## NOF₃ (space group R3m)
the Bethe-Salpeter equation for an X-ray absorption spectrum (on r²SCAN's bands) results
O K-edge XANES first-peak cross section (BSE): 5.20 Mb